Calculated properties

formula & space group & method & remark & formation energy from the elements [eV atom⁻¹] & lab value \\
\hline
AgInSn intermetallic & F$\bar{4}$3m & PET-OMat-S (machine-learned potential) & - & 0.00 & - \\
hafnium zirconium niobium nitride HfZrNbN$_2$ & R3m & RPA@r2SCAN & - & -1.39 & - \\
C$_2$H$_6$N$_{10}$S$_2$ & P$\bar{1}$ & rVV10 & - & 0.17 & - \\
lithium mercury bromide Li$_2$HgBr$_4$ & Ama2 & DFT (LDA) & doubtful: it includes the strain energy of another functional's geometry & -1.29 & - \\
Fe3GaN & Cmcm & DFT-PBEsol & - & -0.23 & - \\
sodium calcium antimonide NaCaSb & F$\bar{4}$3m & DFT (r2SCAN) & - & -0.95 & - \\
Sr$_2$Mg$_2$SiGa & P2$_1$/m & OFR2 & doubtful: it includes the strain energy of another functional's geometry & -0.40 & - \\
BaZrIrAl intermetallic & F$\bar{4}$3m & hybrid DFT (HSE06) & - & -0.04 & - \\
PuPb intermetallic & Cmmm & DFT (LDA) & - & -0.25 & - \\
zirconium platinum sulfide Zr$_2$PtS$_6$ & P$\bar{3}$m1 & MACE-MPA-0 (machine-learned potential) & doubtful: it includes the strain energy of another functional's geometry & -1.11 & - \\
A15 trimolybdenum silicide & - & OFR2 & - & -0.31 & formation enthalpy = -125.2 kJ/mol (single crystal, 298 K) \\
Ir$_4$CoAl$_5$ intermetallic & P4/mmm & DFT-PBEsol & - & -0.89 & - \\
WAu$_4$ intermetallic & I4/mmm & r2SCAN+D3(BJ)+SOC & - & 0.19 & - \\
yttrium gallium aluminum nitride Y$_4$GaAlN$_6$ & C2/m & MS2 & doubtful: it includes the strain energy of another functional's geometry & -1.29 & - \\
Ag2AsOF5 & Imm2 & LAK & doubtful: it includes the strain energy of another functional's geometry & -1.76 & - \\
GaAl$_3$N$_2$P$_2$ & P3m1 & SCAN & doubtful: it includes the strain energy of another functional's geometry & -0.64 & - \\